Computed values

| crystal | symmetry | functional | net magnetic moment μ [μB per atom] |
|---|---|---|---|
| GdNpO₅ | C2/c | DFT (r2SCAN) | 0.00 |
| Sc₂MoAl₃ | R3̄m | DFT (r2SCAN) | 0.00 |
| Ti₃Al | Pm3̄n | DFT (r2SCAN) | 0.18 |
| Cs2RbPtO2 | Pnnm | r2SCAN+rVV10 | 0.00 |
| La₂ZnIn₂ | C2/m | DFT (r2SCAN) | 0.08 |
| Cr3NiRh12 | P4/mmm | DFT (r2SCAN) | 0.00 |
| Ba2RhIrO6 | C2/m | DFT (r2SCAN) | 0.00 |
| V₂Ga | Pnma | DFT (r2SCAN) | 0.04 |
| CaBi2RhO6 | P21/c | DFT (r2SCAN) | 0.10 |
| K₂Fe₂SeS₃ | P1 | r2SCAN+rVV10 | 0.00 |
| MnAuAl₂ | P4/mmm | DFT (r2SCAN) | 0.79 |
| Sr₃Cu₂FeO₉ | P3̄m1 | DFT (r2SCAN) | 0.00 |
| Mg₂TiZn₆ | P6/mmm | DFT (r2SCAN) | 0.15 |
| CaAcOsO₆ | P312 | DFT (r2SCAN) | 0.11 |
| α-NaCuPO₄ | - | r2SCAN+U | 0.00 |
| CuRhAsO₆ | P3̄1c | DFT (r2SCAN) | 0.33 |